Simulation summary

compound  space group  functional  result
Y₂Pd₂Pt₄Si  No. 139  DFT (r2SCAN)  plasma frequency 3.85 eV; Fermi-surface rms average of vF 4.88 ×10⁵ m/s; ρλ 17.8 ×10⁻¹⁶ Ω m²; lowest free-carrier plasma energy 3.49 eV; ħω_p (max) 4.02 eV; best-axis ρλ 16.9 ×10⁻¹⁶ Ω m²
C₂₄H₁₄N₂  No. 4  r²SCAN+rVV10  heat of formation 0.17 eV per atom
BaMgPtGe2  I-4m2  DFT (r2SCAN)  ε′(633 nm) 4.9; Im(ε) at 633 nm 16
ordered Ba₀.₅Sr₀.₅RuSi  No. 99  r²SCAN+rVV10  mean interband ε″ (800–2500 nm) 21
Mg₂Pd₃Ga₂  No. 12  DFT (r2SCAN)  volume-normalized absorption cross section of a small nanosphere in water (400–700 nm) 25 μm²/μm³; volume-normalized absorption cross section of a small nanosphere in water (700–1350 nm) 3.9 μm²/μm³
Tl3NpS3  P21/m  r²SCAN+rVV10  Bader volume averaged over Tl sites 33.7 Å³; Bader volume averaged over Np sites 20.4 Å³; Bader volume averaged over S sites 27.2 Å³
Cs₂KGaSb₂  No. 72  r²SCAN+rVV10  Bader volume averaged over Cs sites 44.0 Å³; Bader volume averaged over K sites 22.5 Å³; Bader volume averaged over Ga sites 20.5 Å³; Bader volume averaged over Sb sites 53.4 Å³
SrCa3Au  Cm  DFT (r2SCAN)  modulus of elasticity in shear 8.9 GPa; elastic modulus (E) 23.4 GPa; Poisson ratio (ν) 0.31; density 3.62 g/cm³; incompressibility K 20.6 GPa; elastic anisotropy index Aᵁ 1.4